Crystal & Symmetry & Method & Result \\
\hline
MoPt$_6$Ti & P4/mmm, #123 & PET-OMat-S (machine-learned potential) & polycrystalline shear modulus in the Voigt-Reuss-Hill approximation 96.52 GPa; E$_{Hill}$ 254.4 GPa; elastic stiffness c11 324.9 GPa; elastic stiffness c12 191.6 GPa; elastic stiffness c13 183.4 GPa; elastic stiffness c33 328.2 GPa \\
AsBiCa$_2$Mg & Cmc2$_1$, #36 & PET-OMAD-S (machine-learned potential) & polycrystalline shear modulus in the Voigt-Reuss-Hill approximation 26.24 GPa; E$_{Hill}$ 64.35 GPa; VRH Poisson's ratio 0.226; longitudinal sound velocity v$_l$ (polycrystalline) 3.944 km/s; polycrystalline shear wave velocity 2.346 km/s; Debye temperature Θ$_D$ from the average sound velocity 257.6 K \\